compound, case, theory, remark, result
uncovered (110) face of molybdenum, "C atom (bonded to 3 H and C; one of 2 alike) of intact adsorbed Hf(MeCp)2Me(OMe), surface coverage 0.65 nm⁻²", RPBE ΔSCF on r2SCAN+rVV10 geometries, "its lab check passed, but had no case like this; partly dissociated, with a bond stretched by over 18%; at best metastable, as a reacted form is lower", "C 1s core-level binding energy (CLBE, Fermi-level reference, aligned to one measured peak) 285.06 eV"
β-Si₃N₄(0001) surface with 6.0 NH₂ and 6.0 NH groups per nm², "C atom (in C2H10N3Si; bonded to 3 H and N; one of 2 alike) of the adsorbed product of the step N-SiH(NMe2)2* + N2H4 → N-SiH(NMe2)(NHNH2)* + HNMe2 (earlier: SiH(NMe2)3 binds at N-H and loses NMe2 as HNMe2), surface coverage 0.67 nm⁻²", HSE06 ΔSCF on r2SCAN+rVV10 geometries, "its lab check passed, but had no case like this; the product may have lower forms", "EB(C 1s) (adsorbate-free surface E_vac = 0, calibrated to one experimental line) 289.97 eV"
bare (110) surface of rutile TiO₂, "C atom (in C2H6Al; bonded to 3 H and Al; C-Al 1.95 Å) of the adsorbed product of the step AlMe3 → AlMe2* + Me*, surface coverage 0.87 nm⁻²", HSE06 ΔSCF on r2SCAN+rVV10 geometries, "its lab check passed, but had no case like this; the product may have lower forms", "EB(C 1s) (adsorbate-free surface E_vac = 0, calibrated to one experimental line) 288.49 eV"
hydroxylated α-Al₂O₃(0001) surface with 15.3 bridging OH groups per nm², "C atom (in a molecule with no bond to the surface; bonded to 2 H and 2 C; one of 2 alike) of intact adsorbed BuOH, surface coverage 0.73 nm⁻²", HSE06 ΔSCF on r2SCAN+rVV10 geometries, -, "EB(C 1s) (adsorbate-free surface E_vac = 0, calibrated to one experimental line) 289.58 eV"
bare wurtzite ZnO(10-10), "C atom (in C2H3O2; bonded to 3 H and C) of reacted acetic acid (split into C2H3O2 (on Zn) and H (on O)), coverage 0.75 per nm²", HSE06 ΔSCF on r2SCAN+rVV10 geometries, other products may be lower, "EB(C 1s) (adsorbate-free surface E_vac = 0, calibrated to one experimental line) 290.45 eV"
"hydroxylated monoclinic ZrO2(-111), with 4.5 bridging OH per nm²", "C atom (bonded to H, 2 C and Pt, and to Zr of the surface) of intact adsorbed Pt(MeCp)Me3, coverage 0.75 per nm²", HSE06 ΔSCF on r2SCAN+rVV10 geometries, "its lab check passed, but had no case like this", "EB(C 1s) (adsorbate-free surface E_vac = 0, calibrated to one experimental line) 289.29 eV"
amorphous InGaZnO₄ bearing 6.9 OH groups per square nanometer, "C atom (in C7H11NZr; bonded to 3 H and N; one of 2 alike) of the adsorbed product of the step O-H* + O-Zr(C5H5)(NMe2)2* → (O)2Zr(C5H5)(NMe2)* + HNMe2 (earlier: ZrCp(NMe2)3 binds at O-H and loses NMe2 as HNMe2), surface coverage 0.86 nm⁻²", HSE06 ΔSCF on r2SCAN+rVV10 geometries, "its lab check passed, but had no case like this; one small patch, and a learned potential made the glass; the surface is metastable, as it has a lower form; the product may have lower forms", "EB(C 1s) (adsorbate-free surface E_vac = 0, calibrated to one experimental line) 290.92 eV"
low-cristobalite SiO₂ (101) facet terminated by single silanols at 4.9/nm², "C atom (in C2H3Cl2HfO2; bonded to 3 H and C) of the adsorbed product of the step O-HfCl3* + AcOH → O-HfCl2(OAc)* + HCl (earlier: HfCl4 binds at O-H and loses Cl as HCl), surface coverage 0.61 nm⁻²", HSE06 ΔSCF on r2SCAN+rVV10 geometries, "its lab check passed, but had no case like this; the product may have lower forms", "EB(C 1s) (adsorbate-free surface E_vac = 0, calibrated to one experimental line) 291.38 eV"